MgBePo2 (P-4m2); hybrid DFT (HSE06) (remark: doubtful: the cell and its end members may not have kept one structure); alloy formation enthalpy from the F-43m parent compounds BePo and MgPo: 60.80 meV per atom